Simulation summary

When the etch step (*Si)2CF2 + HF(g) → (*Si)CHF2 + *SiF (HF breaking the C-Si back bond; once the site has reacted with 1 F2; C in place of the reacting Si atom) on dimerized Si(100)-(2×1) with one terminal Si-F bond per dimer atom (computational cell spanning 1.18 nm² in the surface plane) is calculated with r2SCAN+rVV10 (remark: its k-points omit Γ, so the gap may be too wide), the calculated initial thin-slab band gap including surface states is 1.45 eV, the calculated E$_{g}$ of the thin slab at the TS, surface states included is 1.39 eV and the calculated gap between the highest occupied and lowest unoccupied levels of the thin slab with adsorbed products, including surface states is 1.59 eV.
We ran HSE06-D3(BJ)//r2SCAN+rVV10 on the etch step (*N)SiF3 + HF(g) → *NH + SiF4(g) (HF breaking the last Si-N back bond, with a neighbouring group of the surface as the proton's relay; once the site has reacted with 2 HF; the site also has a dative bond to *NH2) on amorphous Si$_{3}$N$_{4}$ surface terminated with 4.3 NH$_{2}$ and 4.3 NH per nm² (pentacoordinate Si, starting bonds 1.61/1.61/1.63 Å to F and 1.73/2.15 Å to N, dissociation of the 1.73 Å bond, 1.16 nm² per cell) (remark: its edge-sharing tetrahedra may be unusually reactive; one patch of a glass that a learned potential made; one site of one small amorphous model; the surface is metastable, as it has a lower form) and found that its calculated HOMO–LUMO gap of the thin slab after the step (including surface states, any gaseous product removed) is 4.46 eV, its E$_{HOMO}$ of the reacted slab (E$_{vac}$ = 0, any gas product removed) is -5.29 eV and its lowest unoccupied energy level of the slab relative to vacuum after the reaction step and removal of any gaseous product is -0.84 eV.
We ran HSE06-D3(BJ)//r2SCAN+rVV10 on the etch step (*NH)(*O)2SiF + HF(g) + NH3(g) → (*NH)(*O)SiF2 + *OH + NH3(g) (HF breaking the Si-O back bond, with NH3 as the proton's relay; NH in place of one of the site's O neighbours) on α-cristobalite SiO$_{2}$(101) at a single-silanol coverage of 4.9 groups/nm² (computational cell spanning 1.63 nm² in the surface plane) and found that its calculated initial thin-slab band gap including surface states is 6.91 eV, its slab valence band maximum (VBM) including surface states, relative to vacuum, before reaction is -8.25 eV, its vacuum-aligned LUMO level of the starting slab is -1.34 eV, its calculated HOMO–LUMO gap of the thin slab after the step (including surface states, any gaseous product removed) is 6.78 eV, its E$_{HOMO}$ of the reacted slab (E$_{vac}$ = 0, any gas product removed) is -8.18 eV and its lowest unoccupied energy level of the slab relative to vacuum after the reaction step and removal of any gaseous product is -1.41 eV.
We ran HSE06-D3(BJ)//r2SCAN+rVV10 on the etch step (*GeH)(*Si)2SiF + HF(g) + H2O(g) → (*Si)2SiF2 + *GeH2 + H2O(g) (HF breaking the Si-Ge dimer bond, with H2O as the proton's relay) on H/Si$_{0.5}$Ge$_{0.5}$(100)-(2×1) at a coverage of one H on each dimer atom (Si site with initial bond lengths Si–F 1.62 Å, Si–Si 2.35 and 2.36 Å, Si–Ge 2.46 Å, cleavage of the 2.46 Å bond, 1.22 nm² surface cell) (remark: its k-points omit Γ, so the gap may be too wide; one random arrangement of the alloy) and found that its calculated initial thin-slab band gap including surface states is 2.00 eV, its slab valence band maximum (VBM) including surface states, relative to vacuum, before reaction is -5.45 eV, its vacuum-aligned LUMO level of the starting slab is -3.45 eV, its calculated HOMO–LUMO gap of the thin slab after the step (including surface states, any gaseous product removed) is 2.11 eV, its E$_{HOMO}$ of the reacted slab (E$_{vac}$ = 0, any gas product removed) is -5.46 eV and its lowest unoccupied energy level of the slab relative to vacuum after the reaction step and removal of any gaseous product is -3.35 eV.